Calculated properties

With r2SCAN meta-GGA, we obtain for Ga2BAs2Sb in Imm2 a volume of 21.1 Å³ per atom. Calculations on a slab cut parallel to the (001) plane of AgNiO₂ (about 7 Å thick (on the ordered crystal's own axes), with Na for the outermost Ag) with DFT (PBEsol) yield a density of states within about 0.2 eV of the Fermi level of 0.506 states/eV per atom, a spin polarisation near the Fermi level of -67.16 % and a largest spin moment on one atom of 0.355 μB. With GW (G0W0 from r²SCAN), we obtain for Hg on the Cd site (Hg(Cd)) in wurtzite-stannite Cu₂CdSnS₄ (1 in 4) a calculated widest gap near the Fermi level of 0.222 eV and a calculated gap between filled and empty levels of 0.222 eV. In the lab, undoped Cu2CdSnS4 (I-42m) shows a band gap of 1.37 eV. Calculations on a (100) slab of tetragonal RbLi₂F₃ in I4/mmm (3.9 Å film) with r2SCAN meta-GGA yield a calculated band gap of 6.65 eV. Calculations on a (100) slab of monoclinic Pd₈Cu₂In in C2/m (19.8 Å film) with HSE06 hybrid DFT yield a density of states within about 0.2 eV of the Fermi level of 0.444 states/eV per atom. With r2SCAN meta-GGA, we obtain for monoclinic Nb₃VB₄ in Cm a mean distance from Nb to its 7 nearest neighbours of 2.407 Å and a mean distance from V to its 7 nearest neighbours of 2.382 Å. With r²SCAN+D3(BJ), we obtain for a neutral vacancy on the vanadium sublattice (v(V)) in tetragonal AgVF₆ in P4₂/mcm (32-atom cell, from the pure elements) (remark: doubtful: it includes the strain energy of another functional's geometry) a defect formation energy of 17.07 eV. Calculations on monoclinic Al₁₂CoNi₂ in C2/m with r2SCAN meta-GGA yield an energy of formation of -0.18 eV per atom. Calculations on the (110) surface of YScIn2N4 in P4mm (11.7 Å film) with DFT (PBEsol) yield an ionization potential of 3.95 eV. With r2SCAN meta-GGA, we obtain for tetragonal Nb₇Mo in I4/mmm a volume of 17.7 Å³ per atom. Calculations on a (112̄0) slab of rhombohedral KO₃I (12.3 Å film) with DFT (PBEsol) yield a surface energy of 0.19 J/m². Calculations on tetragonal Pt₄NiPd₃Au₄Ga₄ in I4mm with DFT-LDA yield a density of states within about 0.4 eV of the Fermi level of 0.309 states/eV per atom. Calculations on a slab cut parallel to the (101̄0) plane of ScPtSn (about 8 Å thick) with DFT (PBEsol) yield a work function of 4.76 eV. With HSE06 hybrid DFT, we obtain for a (010) film of Mg5Rh6Bi (about 13 Å thick ({110} on the underlying cubic axes)) a work function of 4.24 eV. With DFT (PBEsol), we obtain for the (11-20) surface of PtPdAgB in R3m (4.6 Å film) a calculated band gap of 0.00 eV. With MACE-MPA-0 (machine-learned potential), we obtain for a neutral vacancy on the N sublattice (V(N)) (site 1 of 3) in monoclinic In₂Al₂N₃P in Pm (32-atom cell, from the pure elements) a defect formation energy of 1.23 eV. Calculations on Sn on the Zn site (Sn(Zn)) in orthorhombic Y₂ZnAl in Amm2 (1 in 6) with r²SCAN+SOC yield a density of states within about 0.4 eV of the Fermi level of 0.864 states/eV per atom. Calculations on monoclinic Hg₈S₆TeSe in Pm with r²SCAN+D3(BJ) (remark: doubtful: it includes the strain energy of another functional's geometry) yield an energy of mixing from Hg4S3Se and Hg4S3Te in the Pmn21 structure of 1.576 meV/atom. Calculations on Cs2PbGe2Te4 in C2/m with r2SCAN meta-GGA yield an energy of formation of -0.60 eV per atom. Calculations on a (100) slab of orthorhombic Mg₂Zn₃S₅ in Imm2 (5.8 Å film) with rMS-RPBEl yield an ionization potential of 6.01 eV. With MS0, we obtain for rhombohedral In₂Ga₂N₃As in R3m a density of states within about 0.4 eV of the Fermi level of 0.068 states/eV per atom. With r2SCAN meta-GGA, we obtain for Sn on the Ge site (Sn(Ge)) in cubic Cr₂CoGe in F4̄3m (1 in 8) (remark: doubtful) a density of states within about 0.4 eV of the Fermi level of 0.478 states/eV per atom, a spin polarisation near the Fermi level of 84.63 %, a net spin moment of the cell of 8.268 μB and a largest spin moment on one atom of 2.919 μB. With optB86b-vdW, we obtain for the (100) surface of Be2Y2SiO7 in P-421m (10.9 Å film) a calculated band gap of 3.95 eV. With SevenNet-0 (machine-learned potential), we obtain for a (001) slab of orthorhombic ScIrAl₂ in Cmcm (14.0 Å film) a surface energy of 1.28 J/m². With r2SCAN meta-GGA, we obtain for tetragonal Ga₄Si₂SeS in I4̄ a shear modulus (Hill average) of 39.49 GPa, a Young's modulus (Hill average) of 98.87 GPa, an energy of mixing from Ga2SiS and Ga2SiSe in the I-42d structure of 3.107 meV/atom, a Poisson's ratio (Hill average) of 0.252, a longitudinal speed of sound in a polycrystal of 5.352 km/s and a transverse speed of sound in a polycrystal of 3.083 km/s. Calculations on vanadium on the Sc site (site 1 of 2) in orthorhombic Sc₂S₃ in Fddd (1 in 16) with DFT (PBEsol) yield a substitution energy of 2.99 eV. Calculations on a (110) slab of cubic LiNbIrAl in F4̄3m (6.5 Å film) with r2SCAN meta-GGA yield a work function of 3.67 eV. Calculations on tetragonal Sc₅Ir₄Ga in P4/mmm with PET-OMAD-S (machine-learned potential) (remark: doubtful: the cell is unstable against strain in DFT) yield a bulk modulus of 137 GPa. Calculations on a (010) slab of monoclinic YbH₂O₂Cl in P2₁/m (5.3 Å film) with DFT (PBEsol) yield a work function of 6.72 eV. Calculations on a (101̄1) slab of rhombohedral Ni₂CuSn₄ in R3̄m (3.6 Å film) with HSE06 hybrid DFT (remark: doubtful: it includes the strain energy of another functional's geometry) yield a surface energy of 0.82 J/m². Calculations on the (110) surface of Mg2ZrTi in P4mm (4.2 Å film) with EAM (force field) yield a surface energy of 1.08 J/m². Calculations on a (010) slab of monoclinic Hf₂NbVN₄ in Cm (7.8 Å film) with HSE06 hybrid DFT yield a calculated band gap of 0.00 eV.